DFT results

3C-SiC (space group F-43m, #216), defect pair of phosphorus on the silicon site and a vacancy on the carbon sublattice, 3C polytype, charge +2, spin 1/2, about C3v symmetry, nucleus: Si with 4 C at 1.88 to 1.91 Å, 6.27 Å from the atom with the most spin, mean of 3 alike | HSE (remark: the isotropic part lacks core polarization) | ²⁹Si principal hyperfine coupling constant (smallest in magnitude) -2.56 MHz | median-magnitude eigenvalue of A(²⁹Si) -2.81 MHz | largest-magnitude principal value of the ²⁹Si hyperfine tensor -5.03 MHz
sinoite (Si2N2O), vanadium on the silicon site, charge -2, spin 3/2, about C1 symmetry, nucleus: Si with 1 O at 1.63 Å and 3 N at 1.63 to 1.75 Å, 3.06 Å from the atom with the most spin | HSE (remark: the isotropic part lacks core polarization) | ²⁹Si principal hyperfine coupling constant (smallest in magnitude) -7.93 MHz | median-magnitude eigenvalue of A(²⁹Si) -8.97 MHz | largest-magnitude principal value of the ²⁹Si hyperfine tensor -9.77 MHz